First-principles data

HSE06@PBE predicts that a sheet of In3GaTe4 (space group Pm) (2 layers) has a calculated band gap of 1.45 eV.

HSE06@PBE predicts that a sheet of As2Sb2SeTe2S3 has a calculated band gap of 0.49 eV.

r²SCAN gives a neutral Pt-on-Si antisite in ordered PtPdGe0.5Si0.5 (space group Pmmm, no. 47) (relative to the pure elements, supercell of 24 atoms) a formation energy of 3.17 eV.

PBE predicts that a sheet of Mo4TeSe7 (remark: doubtful) has an ionization energy of 5.36 eV.

PBE0@PBE predicts that GaInO3(0001) surface (space group R-3, no. 148) (film thickness 14.1 Å) has a calculated smallest direct gap of 4.065 eV. In the lab, bulk GaInO3 (β-Ga2O3 type, C2/m) shows a band gap of 3.3 eV (approximate).

PET-OMat-S+D3(BJ) (machine-learned potential) gives the neutral Se self-interstitial in SeS2 (selenium disulphide) (space group C2, no. 5) (Se-rich environment, 24 atoms per supercell) a formation energy of 0.84 eV.

PBE gives a (001) slab of WGe2 (tungsten digermanide) (space group I4/mmm, no. 139) (film thickness 16.4 Å) a density of states within about 0.2 eV of the Fermi level of 0.668 states/eV per atom.

PBE+U gives a 2D slab of CdCl2-type cobaltous chloride (space group R-3m, no. 166) (4-layer slab) a magnetic moment of 1.00 μB per atom.

PBEsol gives ordered CdS0.25Se0.25Te0.5 (space group R3m, no. 160) (remark: without LO-TO splitting) a highest zone-center phonon of 265 cm⁻¹.

vdW-DF-cx gives substitutional Hf on the Sc site (site 4 of 4) in ordered Sc0.875In0.125N (space group C2/m, no. 12) (substitution level 1/21) (remark: doubtful: it includes the strain energy of another functional's geometry) a substitution energy of -0.20 eV.

PBE+D3 gives substitutional Cd on the In site (next to 1 In and 3 Se) in ordered InSe0.5S0.5 (space group P63mc, no. 186) (substitution level 1/16) (remark: doubtful) a net spin moment of the cell of 0.002 μB and a largest spin moment on one atom of 0.000 μB.

r²SCAN predicts that Si6CN7 (space group Pm, no. 6) (near configuration) has a net spin moment of the cell of 2 μB and a largest spin moment on one atom of 0.418 μB.

PBE gives PtSeTe (space group P3m1) a lattice constant a of 3.959 Å and a lattice constant c of 5.172 Å.

PBE gives a neutral vacant Pd site in NaPd3O4 (space group Pm-3n, no. 223) (32-atom host supercell) (remark: doubtful) a density of states within about 0.4 eV of the Fermi level of 0.658 states/eV per atom.

PBEsol gives ordered In0.5Al0.5P0.5As0.5(11-20) surface (space group P3m1, no. 156) (film thickness 8.2 Å) a surface energy of 0.66 J/m².

r²SCAN gives Cs4As3Cl3 (space group Cm, no. 8) a volume of 42.2 Å³ per atom.